Calculated properties

Formula	Symmetry	Case	Theory	Remark	Result
amorphous InGaZnO4 (cooled at 3 K/ps)	-	Zn atom (bonded to 4 O; 2.68 Å from the defect) at an O vacancy (charge +2; the missing O was bonded to 2 Ga and 1 Zn; nearest metals Ga at 1.9 Å, Ga at 2.0 Å, Zn at 2.7 Å, Zn at 2.8 Å and Zn at 3.2 Å)	r²SCAN	not checked against measurements; a learned potential made the glass; without the cell's charged background, about 0.2 eV higher per unit of positive charge; with the core hole its sign may differ	Zn 1s BE shift (initial state only) vs. mean Zn BE of the defect-free film -0.06 eV; initial-state Zn 1s core-level shift (CLS) from the same atom's binding energy in the pristine structure 0.31 eV
an O vacancy with added H near the interface of amorphous Al2O3 on amorphous InGaZnO4	-	2.4 Å into the amorphous InGaZnO4 from interface 1	r²SCAN	one site in one model; one charge is only metastable; the glass itself may hold the carrier; the passivant doesn't stay bonded at the defect; its depth differs with its charge; the same calculation in HSE06 missed its lab check	(+2/+1) charge transition level above the VBM of amorphous InGaZnO₄ -0.19 eV
the gas-phase dissociative ionization e⁻ + ZnMeF → ZnMe⁺ + F + 2 e⁻	-	-	PBE0-D3(BJ)//ωB97X-D3(BJ)	not checked against measurements	thermodynamic threshold energy at 0 K 12.66 eV
amorphous multicomponent oxide with In, Ga and Zn cations in a mole ratio of 4:2:3	-	O atom (bonded to 1 In, 1 Ga and 1 Zn; 3.32 Å from the defect) at an O vacancy holding one H (charge +1; as H on metal; the missing O was bonded to 1 In, 1 Ga and 1 Zn; nearest metals Ga at 1.8 Å, In at 2.1 Å, Zn at 2.4 Å, In at 3.2 Å and Zn at 3.3 Å)	r²SCAN	such values missed their lab check; a learned potential made the glass	¹⁷O C_Q 2.38 MHz; quadrupolar asymmetry 0.18
β-Si3N4(0001) with 6.0 NH2 and 6.0 NH per nm²	-	etch step (*N)Si(OH)3 + HCOOH(g) → *NH + Si(OCHO)(OH)3(g) (HCOOH breaking the last Si-N back bond; once the site has reacted with 2 H2O), 1.50 nm² cell	r²SCAN+rVV10	not checked against measurements	binding energy of the reactant on the surface before reaction (negative if bound) -0.94 eV; reaction energy at infinite separation of both reactants and products 0.02 eV; ΔE_rxn (separated reactants → adsorbed products, before desorption) -1.22 eV; desorption energy of the product molecule 1.24 eV
gaseous NH2Cl⁺	-	doublet, cation of: chloroamine	ωB97X-D3(BJ)	-	N–H interatomic distance (central atom to ligand) 1.022 Å; d(N–Cl) 1.585 Å; Cl–N–H interatomic angle 119 deg; H–N–H angle 121 deg
the reaction Mo((CH3)3CN)2(N(CH3)2)2* → Mo((CH3)3CN)2(N(CH3)2)* + N(CH3)2* on Mo(110) precovered with 9.1 NH per nm²	-	1.75 nm² cell	rev-vdW-DF2	this method missed its lab check on clean surfaces' barriers; it may split as it lands; the layer rearranges into a higher form than its reference, and a lower one may exist	barrier height from the adsorbed reactant to the transition state 0.81 eV
clean silicon (001) 2×1 surface with SB steps of the rebonded type	-	reaction Si2H6(g) → Si2H5* + H* (dissociative adsorption) at two neighbouring rebonded atoms at a step's foot (bare Si and bare Si), 4.73 nm² supercell	r²SCAN+rVV10	this method missed its lab check on barriers; a structure isn't fully relaxed; the steps were kept buckled, though a level form with spins is lower in some methods	reverse barrier 2.03 eV
clean Al(111)	-	surface Al atom (bonded to 9 Al, and to Si of the adsorbate; 0.2 Å above the adsorbate-free surface's top heavy atom) beside reacted SiH2Cl2 (split into ClH2Si (on Al) and Cl (on Al)), adsorbed at a surface density of 0.91 × 10¹⁴ per cm²	PBEsol ΔSCF on r²SCAN+rVV10 geometries	its lab check passed, but had no case like this; other products may be lower	Al 2p3/2 core-electron binding energy (CEBE) from E_F on a scale anchored to one measured line 72.55 eV; XPS chemical shift of Al 2p3/2 from the substrate component -0.09 eV
zinc-blende Si₀.₅Ge₀.₅	-	(V_Si–C_Si) defect complex, ordered-alloy cell, N↑ − N↓ equivalent to 0 μB with defect charge 0 and 1 μB with defect charge -1	HISS	the same atoms are lower as another defect; the spin is unsure; from an extrapolated curve; such barriers missed their lab check, and real ones can be far lower	classical barrier to electron trapping by the defect in charge state 0, from configuration-coordinate curves 0.98 eV
the reaction AlH2* → AlH* + H* on Al/Rh-terminated RhAl(110)	-	-	harmonic transition-state theory on RPBE//rev-vdW-DF2	-	log₁₀ of the forward rate constant k_f (s⁻¹) at 200 °C 13.0; log₁₀ of the forward rate constant k_f (s⁻¹) at 300 °C 13.0; log₁₀ of the forward rate constant k_f (s⁻¹) at 400 °C 13.1; log₁₀(k_−1/s⁻¹), reverse step, per site with θ = 1 for each reacting adsorbate, T = 300 °C 12.7
monoclinic hafnium oxide	P2₁/c, no. 14	Feᵢ, charge +2, spin 2, about Ci symmetry, nucleus: O with 4 Hf at 2.17 to 2.24 Å, 3.09 Å from the atom with the most spin, mean of 2 alike	r²SCAN on HSE06 geometries	-	C_Q(¹⁷O) -0.67 MHz; N↑ − N↓ in the atom's Voronoi cell 0.002 electrons
amorphous multicomponent oxide with In, Ga and Zn cations in a mole ratio of 2:1:1	-	In atom (neighbours O at 2.07, 2.09, 2.10, 2.17 and 2.38 Å; nearest metal Ga at 3.17 Å; 2.52 Å from the defect) at an O vacancy (charge +1; the missing O was bonded to 2 In and 2 Zn; nearest metals Zn at 1.9 Å, Zn at 2.0 Å, In at 2.4 Å, In at 2.5 Å and Ga at 3.3 Å)	HSE06 on r²SCAN geometries	a learned potential made the glass; it may ionize in a larger cell; this form is never the stable one in HSE06	site-projected s spin magnetisation (PAW sphere) 0.008 electrons; p-electron spin moment of the atom within its PAW sphere 0.000 electrons; net spin of d character in the atom's projector augmented-wave sphere 0.000 electrons
a-Al₂O₃ slab with 7.2 surface OH per nm²	-	reaction SiH3Me → SiH2Me* + H* (SiH3Me = methylsilane), 10 Pa gas pressure, 1.11 nm² cell	transition-state theory on HSE06-D3(BJ)//r²SCAN+rVV10	r2SCAN+rVV10 missed its lab check on sticking probabilities; includes a surface proton's move; one patch of a glass that a learned potential made; the product can fall back, so it assumes a further step that takes 1 s; the slab has a lower form; with estimated vibrations	log10 of the site-normalized net reaction rate in s⁻¹ at 150 °C, with competing channels neglected -18.4; log10 of the site-normalized net reaction rate in s⁻¹ at 250 °C, with competing channels neglected -17.6; log10 of the site-normalized net reaction rate in s⁻¹ at 350 °C, with competing channels neglected -17.1; log10 of the site-normalized net reaction rate in s⁻¹ at 450 °C, with competing channels neglected -16.7
Kr–Lu pair (neutral atoms, isolated)	-	collision treated classically, repulsive wall only, lowest state found, as a function of relative translational energy	scalar-relativistic r²SCAN	not checked against measurements	momentum-transfer cross section at 100 eV 5.10 Å²; momentum-transfer cross section at 300 eV 3.17 Å²; momentum-transfer cross section at 1000 eV 1.75 Å²; momentum-transfer cross section at 3000 eV 0.977 Å²
dissociation of an isolated CH₂FCF₂ molecule into C₂HF₃ and H⁻ upon capture of a free electron	-	parent molecule: 1,1,2-trifluoroethyl radical	r²SCAN-D4//ωB97X-D3(BJ)	not checked against measurements	thermodynamic threshold energy at 0 K 1.29 eV
(O₂)_i in amorphous In–Ga–Zn–O (In:Ga:Zn = 2:3:1)	-	mean over sites next to voids	HISS	a learned potential made the glass; not checked against measurements, and a related check on crystals missed	correlation energy U -0.01 eV
amorphous multicomponent oxide with In, Ga and Zn cations in a mole ratio of 5:1:3	-	In atom (neighbours O at 2.17, 2.19, 2.23, 2.25 and 2.35 Å; H at 1.82 Å; nearest metal Zn at 3.08 Å; 1.82 Å from the defect) at an O vacancy holding two H (charge 0; as two H on metals; the missing O was bonded to 2 In and 1 Zn; nearest metals In at 2.1 Å, In at 2.1 Å, Zn at 2.2 Å, In at 3.2 Å and Zn at 3.2 Å)	r²SCAN ΔSCF	not checked against measurements; a learned potential made the glass	E_B(In 3d) − ⟨E_B(In 3d, defect-free film)⟩ 0.06 eV
one extra H2O molecule (intact or dissociated into two OH groups) in amorphous In-Ga-Zn-O (In:Ga:Zn = 2:1:2)	-	at a site beside a void where it rests at charge 0 as a whole molecule, with O bonded to Zn at 2.07 Å	HISS	a learned potential made the glass; not checked against measurements, and a related check on crystals missed; one site in one model	E_2OH − E_molecule -0.10 eV
substitutional Cu on Ru sites at the RuAl(110)/TiN(111) interface (Ti-terminated TiN)	-	on the highest-compression Ru site, 1 solute per 1.64 nm², 13:21 surface-cell ratio, 11.3° in-plane rotation, TiN under 1.7% and -1.2% strain	r²SCAN	not checked against measurements; an idealized interface, with no sites tried inside the TiN	energy of the segregated solute minus that of the solute on a substitutional site in bulk RuAl 0.09 eV
bare Cu(111)	-	reaction RuO4 → RuO3* + O* at a full inhibitor layer of (dimethylamino)dimethyl(octyl)silane (bound by SiMe2(nOct)(NMe2) → SiC12H28N* + ½ H2; 1.3 per nm²), less one molecule per cell,, 1.48 nm² cell	rev-vdW-DF2//r²SCAN+rVV10	not checked against measurements; its electronic state is in doubt	transition-state energy relative to the separated reactants -2.12 eV; reaction barrier from the adsorbed state 0.77 eV; E_TS(inhibited) − E_TS(uninhibited), each at its best site -0.32 eV
the gas-phase reaction GaMe2(NSi2H6) → GaMe2 + NSi2H6	-	NSi2H6: disilylamido	a collision-limit estimate on PBE0-D3(BJ)	not checked against measurements	upper limit of log10 k∞ (k∞ in s⁻¹) at 200 °C -25.0; upper limit of log10 k∞ (k∞ in s⁻¹) at 300 °C -17.3; upper limit of log10 k∞ (k∞ in s⁻¹) at 400 °C -11.9
gas-phase dissociation Ta(NtBu)(NH2)3⁺ → Ta(NtBu)(NH2)2 + NH2⁺	-	-	ωB97M-V//ωB97X-D3(BJ)	not checked against measurements	D(0 K) 7.86 eV
unmodified Cu₂O (111) surface	-	ordered monolayer of the carboxylic acid C3H6O2 (R-COOH → RCOO* + H*, R = ethyl, H* on a surface anion), molecular coverage 4.84 nm⁻², 3 per periodic cell	rev-vdW-DF2	a non-stoichiometric surface may be more stable; not every molecule is bonded to the surface; protons moved, so the layer isn't quite the equation's product; includes a rearrangement of the surface	mean number of adsorbate–substrate bonds 1 per molecule; average O(molecule)–Cu(surface) bond distance 2.05 Å